First-principles data

When Ta2WMo in P4/mmm is calculated with r²SCAN, the permittivity at 633 nm (ε1) is -3.2 and the permittivity at 633 nm (ε2) is 15.

We ran r²SCAN on Mn2Co4GaAl in P4/mmm and found that its permittivity at 633 nm (ε1) is 12 and its permittivity at 633 nm (ε2) is 16.

We ran r²SCAN on CaIrPtGa2 in P4/nmm and found that its permittivity at 633 nm (ε1) is -8.1 and its permittivity at 633 nm (ε2) is 20.

When FePd4Cu in Cmmm is calculated with r²SCAN, the permittivity at 633 nm (ε1) is -14 and the permittivity at 633 nm (ε2) is 23.

When HfTi3 in Pmmn is calculated with r²SCAN, the permittivity at 633 nm (ε1) is 1.9 and the permittivity at 633 nm (ε2) is 30.

When SrCaCuGe3 in Fmmm is calculated with r²SCAN, the permittivity at 633 nm (ε1) is 13 and the permittivity at 633 nm (ε2) is 18.

We ran r2SCAN+rVV10 on Y5IrTe4 in I4/mmm and found that its permittivity at 633 nm (ε1) is 6.8 and its permittivity at 633 nm (ε2) is 3.8.

When LaPd4GaAl2 in R-3m is calculated with r²SCAN, the permittivity at 633 nm (ε1) is -11 and the permittivity at 633 nm (ε2) is 9.6.

When ScAg4In in F-43m is calculated with r²SCAN, the permittivity at 633 nm (ε1) is -16 and the permittivity at 633 nm (ε2) is 23.

We ran r²SCAN on Cu4InAl in F-43m and found that its permittivity at 633 nm (ε1) is -23 and its permittivity at 633 nm (ε2) is 30.

We ran r²SCAN on Sr2Zn7Ga in P-4m2 and found that its permittivity at 633 nm (ε1) is -15 and its permittivity at 633 nm (ε2) is 19.

When La2Al7 in P-3m1 is calculated with r²SCAN, the permittivity at 633 nm (ε1) is -5.1 and the permittivity at 633 nm (ε2) is 34.

When HfZrCo2 in P4/mmm is calculated with r²SCAN, the permittivity at 633 nm (ε1) is 9.4 and the permittivity at 633 nm (ε2) is 15.

When Pd7Cu4Ga in P-3m1 is calculated with r²SCAN, the permittivity at 633 nm (ε1) is -10 and the permittivity at 633 nm (ε2) is 17.

When Y3Zn4Ga4 in Immm is calculated with r²SCAN, the permittivity at 633 nm (ε1) is 7.9 and the permittivity at 633 nm (ε2) is 25.

We ran r²SCAN on Sr2Au4Ga3Sb in P-4m2 and found that its permittivity at 633 nm (ε1) is -8.7 and its permittivity at 633 nm (ε2) is 18.

We ran r2SCAN+rVV10 on BaPdSnBi in Cmcm and found that its permittivity at 633 nm (ε1) is -4.5 and its permittivity at 633 nm (ε2) is 17.

When NiIr4In5 in P4/mmm is calculated with r²SCAN, the permittivity at 633 nm (ε1) is -0.73 and the permittivity at 633 nm (ε2) is 13.

We ran r²SCAN on Y5RuAg2 in Pbam and found that its permittivity at 633 nm (ε1) is -0.15 and its permittivity at 633 nm (ε2) is 15.

We ran r²SCAN on Pd3Ga in Cmcm and found that its permittivity at 633 nm (ε1) is -7.7 and its permittivity at 633 nm (ε2) is 18.

We ran r²SCAN on TaCuSi in Imma and found that its permittivity at 633 nm (ε1) is 6.3 and its permittivity at 633 nm (ε2) is 23.

When SrAg2Au3 in Cmcm is calculated with r²SCAN, the permittivity at 633 nm (ε1) is -11 and the permittivity at 633 nm (ε2) is 16.

When KIrPtGe2 in I-4m2 is calculated with r²SCAN, the permittivity at 633 nm (ε1) is 8.1 and the permittivity at 633 nm (ε2) is 15.

We ran r²SCAN on ScHf3Zr2 in P-62m and found that its permittivity at 633 nm (ε1) is -0.09 and its permittivity at 633 nm (ε2) is 25.